1. barium strontium silicide BaSrSi in #216: HSE06 hybrid DFT lattice parameter a 7.838 Å, density ρ 3.491 g/cm3, average nearest-neighbor distance 3.394 Å, average nearest-neighbor distance around Si (CN = 8) 3.394 Å
2. Sr-Cu compound SrCu in #62: HSEsol mean density of states in a window of roughly ±0.4 eV centred on E_F 0.479 states/eV per atom